ωB97M-V//ωB97X-D3(BJ) run on the gas-phase dissociation Pt(CO)3⁺ → Pt(CO)2⁺ + CO (remark: not checked against measurements; far from the other functionals) finished: dissociation energy at 0 K = 1.22 eV
rev-vdW-DF2//r2SCAN+rVV10 run on acetylacetone (enol) adsorbed on hydroxylated bixbyite In2O3(111), with 3.4 bridging OH per nm², coverage 0.56 per nm², intact (remark: not checked against measurements; at best metastable, as a reacted form is lower in r2SCAN+rVV10; a bond of the surface opens) finished: E_slab+ads − E_slab − E_ads,free = -0.76 eV
harmonic transition-state theory on optB88-vdW//rev-vdW-DF2 run on elementary step CH₃C(C)CH₂* + * → CH₂C(C)CH₂* + H* on Al₃Ta(110) with Al termination (remark: the same calculation in rev-vdW-DF2 missed its lab check on barriers) finished: log10 k_fwd (s⁻¹) at 200 °C = 0.8, log10 k_fwd (s⁻¹) at 300 °C = 2.9, log10 k_fwd (s⁻¹) at 400 °C = 4.5, log10 of the reverse rate coefficient in s⁻¹ per surface site at 300 °C, for unit coverages of the reacting species = 6.1
LDA run on wurtzite AlN co-doped with Ca (4.17% of cation sites) and Ta (2.08% of cation sites), stress-free, one quasi-random Al45Ca2TaN48 cell (remark: not checked against measurements) finished: a-axis lattice parameter = 3.124 angstrom, c-axis length = 4.972 angstrom
a collision-limit estimate on r2SCAN-D4//PBE0-D3(BJ) run on gas-phase reaction SiCl(OH)3 → SiCl(OH)2 + OH (remark: not checked against measurements) finished: log10 of an upper bound on the high-pressure rate constant in s⁻¹ at 200 °C = -40.6, log10 of an upper bound on the high-pressure rate constant in s⁻¹ at 300 °C = -30.3, log10 of an upper bound on the high-pressure rate constant in s⁻¹ at 400 °C = -23.1
r²SCAN run on ZnO (space group P63mc) doped with 2.6×10²¹ cm⁻³ Se (6.25% of the O sublattice), periodic array of neutral dopants, at the undoped r2SCAN lattice, no spin-orbit coupling (remark: not checked against measurements; the valence band edge is ill-defined) finished: theoretical mean energy of the Se p level in the gap (above the valence band edge) = 0.26 eV, theoretical bottom of the Se p level in the gap (above the valence band edge) = -0.10 eV, theoretical top of the Se p level in the gap (above the valence band edge) = 0.66 eV, occupied fraction of the Se p-like level inside the energy gap = 100 %, share on Se of the Se p level in the gap = 30 %
HSE06 (relaxed in HSE06) run on N_O in amorphous In-Zn oxide (In:Zn = 1:1), at an O site originally bonded to In at 2.08 Å, In at 2.12 Å, In at 2.15 Å (remark: a learned potential made the glass; not checked against measurements, and a related check on crystals missed; one site in one model; may include the glass's own relaxation) finished: E_CBM - E(0/-1) = 0.36 eV, E(0/-1) - E_VBM = 1.65 eV
PBE0-D3(BJ)//ωB97X-D3(BJ) run on gas-phase dissociation AsHMe2 → AsMe2 + H (remark: not checked against measurements) finished: ΔE_diss(0 K) = 2.95 eV
HSE06 run on F on O's site in a stack of amorphous HfO2 between Ti3AlC(001) electrodes, 8.6 Å from the electrode's outer plane at interface 1, in the amorphous HfO2, at a site bonded to 3 Hf, 7.2×10¹³ per cm² (remark: one site in one model; run without spin) finished: defect charge state q at the Fermi level of the electrode = 1 e, number of electrons donated to the metal gate by the defect, Bader partitioning = 0.12, distance from the F atom to its nearest bonded neighbour, Hf = 2.15 angstrom, net atomic charge of F from Bader analysis = -0.82 e
r2SCAN+rVV10 run on amorphous SiO₂ surface bearing 4.1 OH groups per nm², reaction O-H* + MoO2Cl2 → O-MoO2Cl* + HCl at a full inhibitor layer of acetic acid (bound by AcOH + OH* → C2H3O2* + H2O; 3.4 per nm²), 1.45 nm² cell (remark: not checked against measurements; one patch of a glass that a learned potential made; the slab has a lower form) finished: transition-state energy relative to the separated reactants = 0.55 eV, E_a from the adsorbed state = 1.36 eV, reaction energy to the adsorbed products, relative to the separated reactants = -0.06 eV, energy of the separated products relative to the separated reactants = 0.34 eV
optB86b-vdW on r2SCAN geometries run on cubic CoSi₂ (Fm3̄m), Ni dopant on a Co site (remark: not checked against measurements) finished: E_sol(Ni), μ_Ni = E_bulk(Ni), μ_Co = E_bulk(Co) = 0.01 eV
B2GP-PLYP-D3(BJ)//ωB97X-D3(BJ) run on dissociative electron ionisation of an isolated Ta(O)H₂ molecule into Ta(O)H⁺, atomic hydrogen and 2 outgoing electrons (remark: not checked against measurements; a ground state's spin is unsure) finished: 0 K thermochemical limit for the reaction = 10.86 eV